Computed values

Calculations on In on the Hf site (InHf) in polar orthorhombic HfO$_{2}$ in No. 29 (spin magnetic moments of 2 and 1 μB in charge states +1 and 0, respectively) with HSE (remark: the same atoms are lower as another defect; from an extrapolated curve; such barriers missed their lab check, and real ones can be far lower) yield a Marcus capture barrier (hole capture at charge 0) of 0.10 eV.
With HSE06-D3(BJ)//r2SCAN+rVV10, we obtain for the etch step (*N)2(*NH)SiH + HF(g) → (*N)(*NH)SiHF + *NH (HF breaking the Si-N back bond (to *N)) on β-Si3N4(0001) with 6.0 Si-H and 6.0 NH per nm² (1.50 nm² cell) (remark: r2SCAN+rVV10 missed its lab check on barriers) an activation barrier (from the adsorbed state) of 0.99 eV, a transition-state energy (relative to the separated reactants) of 0.53 eV and a reverse barrier of 0.48 eV.
With TASK, we obtain for a missing W atom near the interface between an h-BN overlayer and monolayer WSe$_{2}$ (3.2 Å into monolayer WSe$_{2}$ from interface 2, site bonded to 6 Se) (remark: one site in one model; includes a wider rearrangement of the stack; the carrier is trapped on other atoms nearby; not converged with the cell's size; the same calculation in HSE06 missed its lab check) a transition level above valence band of monolayer WSe2 (0/-1) of 0.49 eV and a transition level above valence band of monolayer WSe2 (-1/-2) of 1.14 eV.
Calculations on gaseous GeCl3(OAc) (name: (acetato)trichlorogermane) with binary-encounter-Bethe (BEB) theory on G0W0 levels//ωB97X-D3(BJ) (remark: not checked against measurements) yield an electron energy at the peak of the ionization cross section of 76 eV.
With GGA-PBEsol, we obtain for antipolar orthorhombic (Pbca) ZrO2 with Ge on 3.12% of the cation sites and Ce on 3.12% of the cation sites (stress-free, one quasi-random Zr30GeCeO64 cell) (remark: not checked against measurements) a shortest edge of the pseudocubic cell of 5.032 Å, a middle edge of the pseudocubic cell of 5.077 Å and a longest edge of the pseudocubic cell of 5.244 Å.
Calculations on the ligand transfer F* + SiCl4 → Cl* + SiFCl3, which hands Cl to a top In atom (originally bonded to 6 F) on InF$_{3}$ (01$\bar{1}$2) surface (surface area of 1.17 nm² per cell) with HSE06-D3(BJ)//r2SCAN+rVV10 (remark: r2SCAN+rVV10 missed its lab check on barriers; a more strongly bound state lies off this path) yield an overall barrier (largest rise from any state to a later one, desorption included) of 0.37 eV.
With optB88-vdW//rev-vdW-DF2, we obtain for PF3 adsorbed on Al-terminated NiAl(100) (remark: the same calculation in rev-vdW-DF2 missed its lab check on binding energies) a harmonic free energy of adsorption at 10 Pa (200 °C) of -1.21 eV, a harmonic free energy of adsorption at 10 Pa (300 °C) of -0.97 eV and a harmonic free energy of adsorption at 10 Pa (400 °C) of -0.73 eV.
Calculations on Al on the Zr site adjacent to an interstitial H atom ($\mathrm{Al_{Zr}}$–$\mathrm{H_{i}}$) in ordered Hf$_{0.5}$Zr$_{0.5}$O$_{2}$ in No. 7 (polar orthorhombic phase, Hf and Zr in alternate (001) planes, charge -1, spin 1/2, about C1 symmetry, nucleus: Zr with 7 O at 2.06 to 2.28 Å, 3.47 Å from the atom with the most spin) with DD-PBE0 on HSE06 geometries (remark: this charge is never the stable one) yield a net spin on the atom (in its Voronoi cell) of 0.058 electrons.
Calculations on Ni on the C site (NiC) in zinc-blende SiC (charge state q = 0) with HSE06 (partly with r2SCAN force constants) + T-matrix (remark: not checked against measurements; from a small supercell, whose images affect the defect strongly) yield a lowest resonant phonon-scattering frequency (sharp or broad, from the scattering phase shifts) of 3.2 THz.
With GGA-PBEsol, we obtain for the isolated Pd adatom on Al(111) at an A step (square microfacet) (remark: the same calculation in r2SCAN+rVV10 missed its lab check on metal adatoms; the adatom is metastable, as it's lower once it enters or rearranges the surface) an adsorption energy at the step's foot, from the free atom (negative if bound) of -5.668 eV.
With r2SCAN+rVV10, we obtain for a Si atom (in SiH4, which has no bond to the surface; bonded to 4 H) of reacted Si2H6 (split into H4Si (with no bond to the surface) and FH2Si (with F from the slab, on Si)) on F-covered Si(100)-p(2×1) with all dimers doubly occupied (one F per dimer Si) (coverage 0.85 × 10¹⁴ cm⁻²) (remark: other products may be lower) a shortest bond length Si-H of 1.48 Å, a longest bond length Si-H of 1.49 Å and a height above the adsorbate-free surface's top heavy atom of 2.2 Å.
Calculations on S on the N site adjacent to a missing Ga atom (SN–VGa) in alpha-GaN (charge 0, spin 1, about C1 symmetry, nucleus: Ga with 4 N at 1.93 to 1.96 Å, 1.93 Å from the atom with the most spin, the higher in isotropic coupling's size of 2 such) with PBEsol on HSE06 geometries (remark: the isotropic part lacks core polarization) yield an isotropic ⁶⁹Ga hyperfine coupling a of -41.5 MHz and an axial ⁶⁹Ga hyperfine coupling b (A∥ = a + 2b) of 0.57 MHz.
With RPBE ΔSCF on r2SCAN+rVV10 geometries, we obtain for an I atom (bonded to Ti, and to 3 Ir of the surface) of intact adsorbed TiI4 on Ir(111) (clean surface) (coverage 0.98 × 10¹⁴ cm⁻²) (remark: its lab check passed, but had no case like this; partly dissociated, with a bond stretched by over 18%; at best metastable, as a reacted form is lower) a core-level I 3d5/2 binding energy (from the Fermi level, calibrated to one measured line) of 619.89 eV.
With r2SCAN with HSE06 band edges, we obtain for Sc on the Al site (ScAl) in MgAl$_{2}$O$_{4}$ spinel in No. 227 an only stable charge of 0.00 e.
With dielectric-dependent range-separated hybrid r2SCAN, we obtain for Ag substituting for N in free-standing single-layer h-BN a most stable charge with Fermi level in mid gap of 0.00 e, a highest stable charge of 2 e and a lowest stable charge of -1 e.
With r²SCAN, we obtain for a Ga atom (bonded to 5 O at 1.89 to 2.08 Å) in amorphous gallium-zinc oxide (5:1 Ga:Zn) (non-defective cell, melt-quench realization 8) (remark: such values missed their lab check; a learned potential made the glass) a quadrupole coupling C_Q of ⁷¹Ga of 18.7 MHz and a field-gradient asymmetry η of 0.66.
Calculations on C on the O site adjacent to C on the O site (CO–CO) in alpha-Al$_{2}$O$_{3}$ in No. 167 (charge -1, spin 1/2, about C1 symmetry, nucleus: O with 4 Al at 1.87 to 1.93 Å, 2.81 Å from the atom with the most spin) with HSE yield a principal ¹⁷O hyperfine value (smallest in size) of -8.69 MHz, a principal ¹⁷O hyperfine value (middle in size) of -8.71 MHz, a principal ¹⁷O hyperfine value (largest in size) of -16.3 MHz and a core-polarization part of the isotropic ¹⁷O hyperfine coupling of 1.74 MHz.
Calculations on W on the Os site (WOs) in OsAl in No. 221 with PBEsol on r2SCAN geometries (remark: not checked against measurements; may not be converged with the cell's size) yield a solution energy (against bulk W and bulk Os) of 1.11 eV.
Calculations on gaseous AlCl2(OCH2CF3) (name: dichloro(2,2,2-trifluoroethoxo)aluminium) with G0W0@ωB97X-D3(BJ)//ωB97X-D3(BJ) (remark: not checked against measurements) yield a binding energy of occupied level 2 (counted from the highest, with levels of like energy grouped) of 12.1 eV, a binding energy of occupied level 3 (counted from the highest, with levels of like energy grouped) of 12.3 eV, a binding energy of occupied level 4 (counted from the highest, with levels of like energy grouped) of 12.5 eV, a binding energy of occupied level 5 (counted from the highest, with levels of like energy grouped) of 12.7 eV, a binding energy of occupied level 6 (counted from the highest, with levels of like energy grouped) of 13.6 eV and a binding energy of occupied level 7 (counted from the highest, with levels of like energy grouped) of 14.6 eV.
Calculations on interstitial H near the Si$_{3}$N$_{4}$/Si(001) interface (d = 1.5 Å from interface 2 into a-Si$_{3}$N$_{4}$, bonding: 1 N (q = +1), 1 Si (q = -1)) with HSE (remark: one site in one model; one charge is only metastable; its depth differs with its charge; this method missed its lab check; includes rebonding) yield a mass-weighted displacement ΔQ between the charge states (+1/-1) of 11.4 amu^½ Å.
With r²SCAN, we obtain for Te-site-doped CdTe (F-43m) with 2.3×10²⁰ Cl atoms per cm³ (1.56% of that sublattice) (periodic impurity array (q = 0), undoped r2SCAN+rVV10 latt. params., w/o SOC) (remark: not checked against measurements) a calculated band gap of the undoped host of 1.208 eV.
With r²SCAN, we obtain for Be on the Ga site adjacent to Si on the In site (BeGa–SiIn) in CuAu-type In$_{0.5}$Ga$_{0.5}$As (In and Ga in alternate (001) planes (the real alloy is mostly random), charge 0, C1 symmetry, local vibrational mode: the 3rd highest of 6, shared by the defect's Be and Si) an isotope shift of the harmonic wavenumber (³⁰Si in place of ²⁸Si at the defect's Si) of -1.7 cm-1.
Calculations on an O atom (bonded to 2 In and 1 Ga at 1.81 to 2.14 Å) in amorphous indium-gallium oxide (2:1 In:Ga) (non-defective cell, melt-quench realization 7) with HSE06 on r2SCAN geometries (remark: such values missed their lab check; a learned potential made the glass) yield a quadrupole coupling C_Q of ¹⁷O of 5.95 MHz.
With HSE, we obtain for Si on the Al site (SiAl) in luzonite-type Ga$_{0.75}$Al$_{0.25}$As (alloy with an ordered atomic arrangement) (remark: this method missed its lab check) a highest stable charge of 1 e and a lowest stable charge of 0.00 e.
With GGA-PBEsol, we obtain for zinc cluster containing 2 atoms, supported on titanium(0001) (most stable isomer lying flat on the surface) (remark: the program warned about an electronic state; the slab's magnetism may be an artefact) a shortest Zn-Zn distance within the cluster of 2.79 Å, a shortest distance to a surface Ti atom of 2.57 Å, a net Hirshfeld spin moment on the cluster of 0.0 μB and an adhesion energy against the free cluster frozen in this shape (positive if bound) of 3.68 eV.
Calculations on the Ni(CH$_{2}$CHCH$_{2}$)(N(CH$_{3}$)$_{2}$) + SiH$_{3}$CH$_{2}$CHCH$_{2}$ product channel of the gas-phase Ni(CH$_{2}$CHCH$_{2}$)$_{2}$ + SiH$_{3}$N(CH$_{3}$)$_{2}$ reaction with r2SCAN-D4//ωB97X-D3(BJ) (ωB97X-V for some structures) (remark: not checked against measurements) yield a transition-state enthalpy at 298 K (relative to the separated reactants, singlet path, step 2 of 2) of 93.2 kJ/mol.
With HSE, we obtain for a single O vacancy in the near-interface region of an amorphous SiO$_{2}$/($\bar{2}$01)-oriented β-Ga$_{2}$O$_{3}$ structure (5.1 Å into the amorphous SiO2 from interface 1, total charge +1, reaction: Si-H-Si → Si-Si + H on a nearby anion) (remark: one path at one site in one model; the products have a lower arrangement; not checked against measurements) a reverse barrier of 1.71 eV and a reaction energy (final less initial state) of 0.67 eV.
Calculations on a gallium vacancy near the interface of HfO$_{2}$ with the (110) surface of GaAs (1.1 Å into the GaAs from interface 2, the lower (110) face of GaAs against HfO2, at a site bonded to 3 As + 1 O, Fermi level at the VBM of GaAs, against α-Ga) with HSE (remark: one site in one model; the defect moves or rebonds away from this site; a hybrid's energy for a metal is a doubtful reference; not checked against measurements) yield a formation energy (charge +1) of 2.59 eV, a formation energy (charge 0) of 2.54 eV and a formation energy (charge -1) of 2.62 eV.
With GGA-PBEsol, we obtain for Cu$_{6}$Sn$_{5}$ in No. 15 (η′-phase structure, axes b < c < a, β = 98°, in shear on (100) along [010], other stresses relaxed) a true shear stress (at 1.4% shear strain) of 0.57 GPa, a true shear stress (at 3.5% shear strain) of 1.42 GPa, a true shear stress (at 7% shear strain) of 2.83 GPa, a true shear stress (at 10.5% shear strain) of 4.24 GPa, a true shear stress (at 14% shear strain) of 5.49 GPa and a true shear stress (at 17.5% shear strain) of 6.10 GPa.
With r²SCAN, we obtain for Si on Ga's site next to interstitial H in zinc-blende GaP in F-43m (charge 0, C3v symmetry, atom: the defect's Si, with 1 H and 4 P as neighbours) a single-atom (Einstein) wavenumber (stiffest axis, with all other atoms held) of 394 cm-1, a single-atom (Einstein) wavenumber (middle axis, with all other atoms held) of 394 cm-1 and a single-atom (Einstein) wavenumber (softest axis, with all other atoms held) of 366 cm-1.
Calculations on the reaction MoOCl* → MoO* + Cl* on Mo/Si-terminated tetragonal MoSi2(110) with rev-vdW-DF2 (remark: this method missed its lab check) yield an activation barrier from the adsorbed reactant of 1.85 eV.
Calculations on the elementary step AlH$_{3}$* + * → AlH$_{2}$* + H* on Ni$_{2}$Al$_{3}$(10$\bar{1}$1) with Al termination with r2SCAN+rVV10//rev-vdW-DF2 (remark: the same calculation in rev-vdW-DF2 missed its lab check) yield an activation barrier from the adsorbed reactant of 0.50 eV and an energy of the transition state relative to the gas-phase reactant of -2.17 eV.